Simulation summary

1. ZrAgGa2 [P4/mmm]: r2SCAN+SOC heat of formation -0.42 eV/atom
2. K2RbYI6 [R3]: optPBE-vdW (remark: doubtful: it includes the strain energy of another functional's geometry) heat of formation -1.79 eV/atom
3. V3Mo5 [P4/mmm]: r²SCAN heat of formation -0.13 eV/atom
4. CdGa2O4 [Imma]: r2SCAN+D4 heat of formation -1.79 eV/atom [experimental value: CdGa2O4 (Fd-3m): formation enthalpy -1355 kJ/mol (298 K)]
5. CdHfO3 [R-3]: LDA (remark: doubtful: it includes the strain energy of another functional's geometry) heat of formation -2.86 eV/atom
6. ScPtNiZn [I-4m2]: MACE-MPA-0 (machine-learned potential) heat of formation -0.71 eV/atom
7. Rh2CuAl [P4/mmm]: AM05 (remark: doubtful: it includes the strain energy of another functional's geometry) heat of formation -0.51 eV/atom
8. La2AgSi3 [P-6m2]: LDA (remark: doubtful: it includes the strain energy of another functional's geometry) heat of formation -0.64 eV/atom
9. Ni3PtAl8 [Pm-3m]: SevenNet-0 (machine-learned potential) heat of formation -0.61 eV/atom
10. CoRh2Au [I-4m2]: HSE06 heat of formation -0.05 eV/atom
11. Rb3LaCl6 [R-3]: LDA heat of formation -2.31 eV/atom
12. Li3SbSe4 [I-42m]: PET-OMat-S+D3(BJ) (machine-learned potential) heat of formation -0.76 eV/atom
13. Cu4Ni [C2/m]: HSE06 (remark: doubtful: it includes the strain energy of another functional's geometry) heat of formation 0.06 eV/atom
14. LaZn2Al2 [P4/mmm]: MACE-MPA-0 (machine-learned potential) heat of formation -0.41 eV/atom
15. MgPb4S4Se [C2/m]: PET-OMAD-S (machine-learned potential) heat of formation -0.70 eV/atom
16. SrSbH [R3m]: PET-OMat-S (machine-learned potential) heat of formation -0.54 eV/atom
17. K2CdSnS4 [I-4]: SCAN+rVV10 heat of formation -1.03 eV/atom
18. A15 Ta3Ge [Pm-3n]: PBEsol heat of formation -0.20 eV/atom
19. KBaSb [P4/nmm]: HSE06 heat of formation -0.82 eV/atom
20. ZrTiBSe [P-6m2]: LAK heat of formation -1.02 eV/atom
21. LiCuGa2Se3S [P1]: SevenNet-0 (machine-learned potential) heat of formation -0.72 eV/atom
22. MgSnTe2 [P3m1]: SCAN heat of formation -0.55 eV/atom
23. CuNiSb [P4/nmm]: r²SCAN heat of formation -0.09 eV/atom
24. BSiSbN4 [R3]: AM05 (remark: doubtful: it includes the strain energy of another functional's geometry) heat of formation -0.33 eV/atom
25. Ca2AuN [R-3m]: PBEsol heat of formation -0.80 eV/atom
26. Ru4Hf3Si [Im-3m]: HSE06 (remark: doubtful: it includes the strain energy of another functional's geometry) heat of formation -1.01 eV/atom
27. Au9InSb2 [P-3m1]: r²SCAN heat of formation 0.04 eV/atom
28. Ti4Si2CN [P-3m1]: HSE06 heat of formation -1.10 eV/atom
29. AgCuCdGeSe4 [I-4]: PET-OMAD-S+D3(BJ) (machine-learned potential) heat of formation -0.21 eV/atom
30. Pb2ZnSn3Se6 [C2/m]: r²SCAN heat of formation -0.50 eV/atom
31. Au2AsPS8 [C2]: r²SCAN heat of formation -0.09 eV/atom
32. SrPbBr4 [P4/mmm]: MS1 heat of formation -1.62 eV/atom